N2RuZr4 [Cmcm, No. 63], Hf(Zr) defect (next to 2 N and 2 Ru), 1 in 16 by optB86b-vdW (remark: doubtful: it includes the strain energy of another functional's geometry) => substitutional energy -0.05 eV
Ni8Sb [I4/mmm, No. 139], (100) face, 11.3 Å film by HSE06 => mean density of states in a window of roughly ±0.2 eV centred on E_F 0.304 states/eV per atom, spin polarisation of the electronic states near the Fermi level -23.20 %, maximum spin magnetic moment on a single atom 1.018 μ_B